Calculated properties

hydroxylated α-Al2O3 (0001) facet with bridge-bonded OH at a surface concentration of 15.3/nm², surface O atom (bonded to 2 Al, and to Si of the adsorbate; accepting an H bond from O; level with the adsorbate-free surface's top heavy atom) beside the adsorbed product of the step O-H* + Si2Cl6 → O-Si(SiCl3)Cl2* + HCl (SiCl3 = trichlorosilyl), θ = 0.73 nm⁻² by r²SCAN+rVV10 (remark: the product may have lower forms) -> shortest bond length O-Al 1.84 Å, longest bond length O-Al 1.94 Å, bond length O-Si (to the adsorbate) 1.70 Å, hydrogen-bond length from H to its acceptor (accepted from O) 2.21 Å